DFT results

chalcopyrite-type BeSiP2, P_i by r²SCAN with HSE06 band edges (remark: further charges may be stable) => transition level above valence band (+1/-1) 1.29 eV, transition level below conduction band (+1/-1) 0.59 eV
Ir3Si5 (P21/c), Al on Si's site, site 4e at 0.14 0.11 0.89 by HSE06 => transition level above valence band (0/-1) 0.01 eV, transition level below conduction band (0/-1) 1.49 eV
GaN, (v_Ga–Cd_Ga) defect complex by HSE06 (remark: Cd_Ga–v_Ga can rearrange into a lower defect) => transition level above valence band (-2/-3) 2.14 eV, transition level below conduction band (-2/-3) 1.05 eV
Mg5ZnO6 (C2/m), Li on Zn's site by r²SCAN with HSE06 band edges (remark: further charges may be stable) => transition level above valence band (0/-1) 0.75 eV, transition level below conduction band (0/-1) 4.75 eV